First-principles data

Crystal  Space group  System  Theory  Density of states within about 0.2 eV of the Fermi level [states/eV per atom]  Energy relative to the unstrained cell [meV/atom]  Mean in-plane stress, positive in tension [GPa]
AuCa4Cu  I422, No. 97  -2% isotropic strain within the (001) plane  HSE  0.568  4.916  -1.506
HfNb5Pd2  Immm, No. 71  (100) plane strained biaxially by +2%, remaining dimensions unchanged  HSE  0.867  15.69  6.784